| formula | symmetry | case | functional | remark | result |
|---|---|---|---|---|---|
| W(001)/orthorhombic Hf$_{0.5}$Zr$_{0.5}$O$_{2}$/W(001) stack | - | O atom (bonded to 1 Hf at 1.98 Å and 1 Zr at 1.99 Å with an angle of 153°; 2.8 Å from the defect's centre; 4.2 Å into the orthorhombic Hf0.5Zr0.5O2 from the electrode's outer plane that the polarization points away from) at N on O's site (1.8 Å into the orthorhombic Hf0.5Zr0.5O2 from the electrode's outer plane that the polarization points away from) in a stack | LAK ΔSCF on r²SCAN geometries | atoms' shifts narrowly missed their lab check; one small model of the interface; the oxide's binding energies are probably too high | Fermi-level-referenced O 1s binding energy (calibrated with one measured line) 530.15 eV |
| adsorbed Ni(CH$_{2}$CHCH$_{2}$)$_{2}$ on NiAl(110) (mixed Al/Ni termination, CH$_{2}$CHCH$_{2}$ precoverage 2.1 nm⁻²) | - | 0.94 nm² surface supercell | r²SCAN+rVV10//rev-vdW-DF2 | the same calculation in rev-vdW-DF2 missed its lab check on clean surfaces | binding energy to the surface (negative if bound) -0.89 eV; change in E$_{ads}$ with respect to the pristine surface (positive = less strongly bound) 0.21 eV |
| cleavage of CF$_{3}$C(O)CHC(CF$_{2}$)OH* into CF$_{2}$C(O)CHC(CF$_{3}$)O* and H* on Al/Cu-terminated η2-CuAl(001) (setting with b shortest and a longest) | - | - | harmonic transition-state theory on rev-vdW-DF2 | this method missed its lab check on barriers; the surface itself rearranges | log10(k$_{f}$/s⁻¹) at 200 °C 7.7; log10(k$_{f}$/s⁻¹) at 300 °C 8.7; log10(k$_{f}$/s⁻¹) at 400 °C 9.3; log10(k$_{rev}$/s⁻¹) at 300 °C, per site at unit coverages -0.1 |
| α-cristobalite SiO2(101) with 2.4 OSiMe3 and 2.4 OH per nm² | - | B atom (bonded to 3 H, and to O of the surface) of intact adsorbed BH3, coverage 0.61 per nm² | PBEsol ΔSCF on r²SCAN+rVV10 geometries | its lab check passed, but had no case like this; one of several forms of this termination; at best metastable, as a reacted form is lower | B 1s BE (vs. E$_{vac}$ of the adsorbate-free surface, one-point calibration to experiment) 194.17 eV |
| Zn-Hf co-doped wurtzite Al$_{0.67}$Sc$_{0.33}$N with 2.08% Zn and 2.08% Hf on the cation sites | - | zero stress, single Al$_{30}$Sc$_{16}$HfZnN$_{48}$ SQS, homogeneous polarization switching via the nonpolar h-BN-like phase | r2SCAN meta-GGA | the same calculation in r2SCAN+rVV10 missed its lab check; real films switch at far lower fields | theoretical intrinsic coercivity from the steepest slope of the polarization-reversal path, forward 12.2 MV/cm; intrinsic coercive field from the maximum slope of the switching path, backward 11.5 MV/cm |
| pristine Cu(111) | - | surface Cu atom (bonded to H and 9 Cu, and to Si of the adsorbate; 0.1 Å above the adsorbate-free surface's top heavy atom) beside reacted SiH2Br2 (split into BrH2Si (on Cu) and Br (on Cu)), surface coverage 1.14 nm⁻² | r²SCAN ΔSCF on r²SCAN+rVV10 geometries | its lab check passed, but had no case like this; other products may be lower | Cu 2p3/2 BE (vs. E$_{F}$, one-point calibration to experiment) 933.03 eV; ΔE$_{B}$(Cu 2p3/2) relative to the substrate line 0.23 eV; Cu 2p3/2 initial-state shift vs. the substrate line 0.28 eV; relaxation contribution to the Cu 2p3/2 chemical shift with respect to the substrate peak -0.05 eV |
| AuAl$_{2}$ (purple gold) | Fm$\bar{3}$m | free-standing 1.49 nm thick (110) film, 7-layer slab at 300 K, current in the [1$\bar{1}$0] direction | r2SCAN meta-GGA | not checked against measurements | ballistic conductance per unit width at E − E$_{F}$ = -0.2 eV 13.2 G₀/nm; ballistic conductance per unit width at E − E$_{F}$ = -0.1 eV 13.2 G₀/nm; ballistic conductance per unit width at E − E$_{F}$ = +0.1 eV 12.8 G₀/nm; ballistic conductance per unit width at E − E$_{F}$ = +0.2 eV 11.9 G₀/nm |
| P migration toward the interior of NiSi at its Ni/Si-terminated (111) facet | - | b<a<c axes, P at 1.3 atoms per nm², from the minimum-energy site in the 0–2.15 Å depth range to the minimum-energy site in the 2.15–4.3 Å depth range | RPBE on rescaled rev-vdW-DF2 geometries | not checked against measurements; metastable, as a structure with a displaced host atom lies over 1 eV lower; the saddle leads to a state with a displaced host atom; not the effective barrier, as the route passes a lower minimum that would trap the atom | transition-state energy relative to the initial state, excluding zero-point energy 1.02 eV |
| Au interstitial in a-Ru$_{80}$P$_{20}$ | - | optimized from starting points in the largest free-volume pockets, avg. over sites | RPBE on r²SCAN geometries | not checked against measurements; a learned potential made the glass; other atoms move most in some hops | solution energy at the saddle point of the lowest-barrier hop, relative to bulk Au 3.19 eV |
| Pt(111) clean surface | - | reaction ZnEt2 → ZnEt* + Et* (dissociative adsorption), surface cell area 1.07 nm² | r²SCAN+rVV10 | its electronic state is in doubt | ZPE(product) − ZPE(separated reactants) 0.02 eV |
| (001)Si/Si$_{2}$N$_{2}$O structure | - | Si atom (bonded to 4 N at 1.69 to 1.89 Å; 2.8 Å from the defect's centre; 0.9 Å into the amorphous Si2N2O from the interface) at an N vacancy (charge +1; 3.2 Å into the amorphous Si2N2O from the interface) in a stack | HSE06 hybrid DFT | one small model of the interface | ground-state IAO charge of Si 1.46 e |
| gaseous SeMe(NiPr2) | - | name: (diisopropylamido)(methyl)selenium | ωB97M-V//ωB97X-D3(BJ) | - | N 2p weight in the hole orbital created by vertical ionization 67 %; C 2p weight in the hole orbital created by vertical ionization 17 %; Se 4p weight in the hole orbital created by vertical ionization 5 %; root-mean-square (RMS) radius of the orbital from which the electron is removed in vertical ionization 1.7 Å |
| amorphous Si4O5N2 | - | reaction Si-N + HBr → Si-Br + H-N of one molecule with one Si-N bond, at one 1.75 Å bond picked for a low product, with the attacked Si bonded to 2 O and 2 N, and the leaving N to 3 Si at angles of 88° and 137° to the bond, with the molecule beside it, before it reacts | r²SCAN+rVV10 | a learned potential made the glass | interatomic distance from the attacked Si center to the leaving-group N 1.75 Å; distance of the molecule's bromine atom from the attacked silicon atom 3.93 Å; Br(molecule)–H(transferred) distance 1.45 Å; distance between the leaving N and the transferred H 4.11 Å |
| reactant-complex minimum on the gas-phase potential energy surface for the protolysis WBr5 + HN(CH3)2 → W(N(CH3)2)Br4 + HBr | - | S = 1/2 | r²SCAN-D4//ωB97X-D3(BJ) | not checked against measurements; strong spin-orbit coupling is left out | enthalpy at 298 K with respect to the infinitely separated reactants -112.2 kJ mol⁻¹ |
| a-InGaZnO (In:Ga:Zn = 1:4:1) | - | In atom (bonded to 6 O; 3.96 Å from the defect) at interstitial H (charge +1; as a hydroxyl; nearest metals Ga at 2.4 Å, In at 2.7 Å, Ga at 3.0 Å, Zn at 3.1 Å and Ga at 3.4 Å) | r2SCAN meta-GGA | not checked against measurements; a learned potential made the glass; without the cell's charged background, about 0.2 eV higher per unit of positive charge; with the core hole its sign may differ | initial-state ΔBE(In 1s) vs. the In mean in the defect-free film -0.25 eV; initial-state indium 1s core-electron binding energy minus that of the same atom without the defect 0.09 eV |
| a-In-Ga-O (cation ratio In:Ga = 1:5) | - | Ga atom (bonded to 4 O; to 5 O without the defect; 3.90 Å from the defect) at an O vacancy (charge +2; the missing O was bonded to 3 Ga; nearest metals Ga at 1.9 Å, Ga at 2.2 Å, Ga at 2.8 Å, Ga at 3.0 Å and Ga at 3.3 Å) | r2SCAN meta-GGA | such values missed their lab check; a learned potential made the glass; includes a lasting rearrangement of the glass | ⁷¹Ga quadrupole coupling constant (C_Q) 19.3 MHz; asymmetry parameter of the nuclear quadrupole interaction 0.16 |
| V_O with added H near the a-La$_{2}$O$_{3}$/a-HfO$_{2}$ interface | - | d$_{int}$ = 0.5 Å (in a-HfO$_{2}$, from interface #1) | HSE06 hybrid DFT | one site in one model; the passivant doesn't stay bonded at the defect; this method missed its lab check | isotropic 177Hf hyperfine splitting constant of the atom bearing the most spin density, in the +2 charge state 248.7 MHz |
| Li-Zr co-doped wurtzite GaN with 8.33% Li and 16.7% Zr on the cation sites | - | zero stress, single Ga$_{36}$Zr$_{8}$Li$_{4}$N$_{48}$ SQS, homogeneous polarization switching via the nonpolar h-BN-like phase | HSE06 on r²SCAN+rVV10 geometries | - | computed E$_{gap}$ (at the transition state) 2.07 eV |
| the reaction Ti(N(CH3)2)3(Cp)* → Ti(N(CH3)2)2(Cp)* + N(CH3)2* on Si-terminated C54-TiSi2(111) precovered with 3.3 N(CH3)2 per nm² | - | 1.82 nm² cell | RPBE//rev-vdW-DF2 | it binds differently on the clean surface | difference in gas-referenced transition-state energy between the covered and clean surfaces (covered − clean) 1.83 eV |
| OH-terminated amorphous InGaZnO$_{4}$ (6.9 OH nm⁻²) | - | band of the bend of OH bonded to In and Zn (the higher in wavenumber of 2 such; one mode per cell) at the reacting site before the step O-H* + O-SiH2(NHtBu)* → (O)2SiH2* + tBuNH2 (earlier: SiH2(NHtBu)2 binds at O-H and loses NHtBu as tBuNH2), 1.2 nm² supercell | GGA-PBEsol | not checked against measurements; one small patch, and a learned potential made the glass; rough, from few k-points | IR band intensity per simulation cell (sum over both field directions parallel to the surface) 75 km/mol |
| a-Ga-Zn-O (cation ratio Ga:Zn = 1:1) | - | O atom (bonded to 2 Ga and 1 Zn; 2.72 Å from the defect) at an O vacancy holding one H (charge -1; as H on metal; the missing O was bonded to 2 Ga and 2 Zn; nearest metals Ga at 1.1 Å, Ga at 1.7 Å, Zn at 2.3 Å, Zn at 2.4 Å and Zn at 3.5 Å) | r2SCAN meta-GGA | such values missed their lab check; a learned potential made the glass; metals trap two of the electrons | electric quadrupole coupling constant C_Q of the O-17 nucleus 5.70 MHz; asymmetry parameter of the nuclear quadrupole interaction 0.11 |
| monoclinic ZrO2 | P21/c | W on Zr's site, charge -1, spin 3/2, about C1 symmetry, nucleus: Zr with 7 O at 2.05 to 2.27 Å, 3.18 Å from the atom with the most spin | HSE06 hybrid DFT | not checked against measurements | ⁹¹Zr quadrupole coupling constant C$_{Q}$ -20.3 MHz; nuclear quadrupole coupling asymmetry η 0.16 |
| monoclinic HfO2 | P21/c | Lu on Hf's site next to Sc on Hf's site, charge -1, spin 1/2, about C1 symmetry, nucleus: Lu with 7 O at 2.14 to 2.33 Å, part of the defect, 2.24 Å from the atom with the most spin | HSE06 hybrid DFT | this charge is never the stable one; the isotropic part lacks core polarization | smallest-magnitude principal ¹⁷⁵Lu hyperfine value -31.9 MHz; principal ¹⁷⁵Lu hyperfine value (middle in size) -34.9 MHz; principal ¹⁷⁵Lu hyperfine value (largest in size) -37.3 MHz |
| bare Mo(110) surface | - | one impact of a neutral 25 eV H atom, normally incident, aimed 0.87 Å from a top-layer Mo atom and 0.84 Å from one 2.1 Å deep, substrate temperature 0 K, depths relative to the highest substrate atom, negative above it | r²SCAN molecular dynamics | one trajectory, not a mean; leaves out the loss to the electrons, which may be larger | projectile nearest-neighbour distance after 0.1 fs 2.85 Å; projectile nearest-neighbour distance after 1 fs 2.25 Å; projectile nearest-neighbour distance after 1.9 fs 1.69 Å; projectile nearest-neighbour distance after 2.8 fs 1.20 Å; projectile nearest-neighbour distance after 3.8 fs 1.08 Å; projectile nearest-neighbour distance after 4.7 fs 1.48 Å |
| diamond cubic silicon | Fd$\bar{3}$m | substitutional bismuth impurity paired with a native silicon interstitial (Bi$_\text{Si}$–Si$_\text{i}$), charge 0, spin 1/2, about Cs symmetry, nucleus: Si with 4 Si at 2.33 to 2.37 Å, 5.27 Å from the atom with the most spin, mean of 2 alike | HSE06 hybrid DFT | the isotropic part lacks core polarization | ²⁹Si isotropic hyperfine coupling constant -22.5 MHz; anisotropic part b of the silicon-29 hyperfine interaction (where A∥ = a + 2b) -1.54 MHz |
| β-Si$_{3}$N$_{4}$(0001) (6.0 NH$_{2}$, 6.0 NH per nm²) after NH$_{2}$ → F exchange at 4.0 per nm² | - | one impact of a neutral 50 eV Ar atom, incident along the normal, aimed at a point 0.1 Å from the highest Si atom, on a line that passes 0.54 Å from H 0.8 Å above the top and 0.95 Å from N at the top, slab at 0 K | RPBE on r²SCAN geometries | not checked against measurements; a longer run might end differently; one trajectory, not a mean | total-energy difference, final state (relaxed slab, departed species at rest) minus initial state (undisturbed slab, free projectile) 5.78 eV |
| alpha-aluminum oxide | - | hafnium incorporated on the aluminum sublattice paired with a native oxygen interstitial (Hf$_\text{Al}$–O$_\text{i}$), charge 0, spin 1/2, about C1 symmetry, nucleus: O with 2 O at 1.88 to 2.12 Å, 2 Al at 1.89 to 1.91 Å and 1 Hf at 2.08 Å, part of the defect, 1.88 Å from the atom with the most spin | HSE06 hybrid DFT | this charge is never the stable one | integrated p spin density inside the atomic PAW sphere 0.348 electrons |
| diffusion of the pair of substitutional S and a vacancy on Ru sites along the coincidence interface of RuAl(110) with Si-terminated 3C-SiC(111) | - | 13:20 coincidence cell, rotation angle 16.1°, SiC strained by 0.8% and -1.3% | r2SCAN meta-GGA | this method missed its lab check; an idealized interface; the defect's lowest form includes an antisite, and might come apart | point-defect segregation energy from bulk RuAl (negative if exothermic) -1.39 eV |
| a-Ga-Zn-O (cation ratio Ga:Zn = 5:1) | - | O atom (bonded to 3 Ga; 3.54 Å from the defect) at an O vacancy holding one H (charge +1; as H on metal; the missing O was bonded to 3 Ga; nearest metals Ga at 1.8 Å, Ga at 1.8 Å, Ga at 2.0 Å, Zn at 2.9 Å and Ga at 3.0 Å) | HSE06 on r²SCAN geometries | such values missed their lab check; a learned potential made the glass; the sign means little, as η is near 1 | electric quadrupole coupling constant C_Q of the O-17 nucleus 3.81 MHz |
| AlI$_{3}$ on Al-terminated θ-CuAl$_{2}$(001) with 8.2 preadsorbed Cl atoms per nm² | - | 1.46 nm² surface supercell | r²SCAN+rVV10//rev-vdW-DF2 | a rough estimate, and no saddle | energy cost of forcing the molecule through the layer, with respect to the gas 0.36 eV |
| aqueous [Mn(HNO3)(OH)(H2O)4]²⁺ | - | octahedral, quintet, ligand bound by 1 O, protonated at O; ligand, in any protonation state: nitrate | B3LYP-D4/C-PCM with no outer waters | - | Mn-O(ligand) coordination bond length 2.327 Å; Mn–OH distance 1.822 Å; shortest Mn–O(aqua) bond length 1.982 Å; maximum Mn–O(water) bond length 2.137 Å |
| a-In-Ga-O (cation ratio In:Ga = 1:2) | - | In atom (bonded to 6 O; to 5 O without the defect; 2.52 Å from the defect) at interstitial H (charge -1; as a hydroxyl; nearest metals In at 2.5 Å, In at 2.5 Å, Ga at 2.5 Å, Ga at 2.6 Å and In at 2.6 Å) | r2SCAN meta-GGA | such values missed their lab check, which had only other elements; a learned potential made the glass; metals trap two of the electrons, and in HSE06 such forms are almost never as stable as charge +1; the sign means little, as η is near 1 | quadrupole coupling constant C_Q of ¹¹⁵In 174 MHz; asymmetry parameter of the nuclear quadrupole interaction 0.94 |